- bare Si(001)-(2×1) surface with rebonded SB steps, reaction Si2H6(g) → Si2H5* + H* (dissociative adsorption) at two neighbouring rebonded atoms at a step's foot (bare Si and bare Si), surface cell area 4.73 nm²: r²SCAN+rVV10 (remark: the steps were kept buckled, though a level form with spins is lower in some methods) ZPE(TS) − ZPE(separated reactants) -0.02 eV